Computed values

Calculations on the (1 1 0) facet of FeNiZn$_{2}$ [P4/mmm, no. 123] (film thickness 7.4 Å) with DFT (PBEsol) yield a workfunction of 4.54 eV.
With DFT (r2SCAN), we obtain for AsSb$_{2}$Sn$_{3}$ [I4/mmm, no. 139] a mean density of states in a window of roughly ±0.4 eV centred on E$_{F}$ of 0.421 states/eV per atom.
Calculations on neutral O$_{\mathrm{i}}$ in AlLiO$_{6}$Pb$_{2}$ [R3, no. 146] (supercell of 40 atoms) with DFT (PBEsol) yield a theoretical largest energy gap near the Fermi level of 0.550 eV and a theoretical ε(lowest unoccupied) − ε(highest occupied) of 0.550 eV.
With DFT (LDA), we obtain for Li$_{2}$Pb$_{2}$S$_{3}$ [C2/m, no. 12] (remark: doubtful: it relaxed to a cell whose proportions differ from the given one's by over 8%) a cell volume per atom of 21.1 Å³ per atom.